Compound; Space group; Method; Result
Zr3SnO8; #121; DFT-PBEsol; formation energy -3.03 eV/atom
Rb2CdO2; I4/mmm; DFT-PBEsol; volume 23.9 Å³/atom